Within RPBE ΔSCF on r²SCAN+rVV10 geometries, a surface Cu atom (bonded to 9 Cu, and to Al of the adsorbate; level with the adsorbate-free surface's top heavy atom) beside intact adsorbed AlH3(NMe3) on pristine Cu(111) (coverage 1.14 per nm²) (remark: its lab check passed, but had no case like this; at best metastable, as a reacted form is lower) is found to have an EB(Cu 2p3/2) (EF = 0, calibrated to one experimental line) of 932.72 eV and a ΔEB(Cu 2p3/2) relative to the substrate line of -0.09 eV.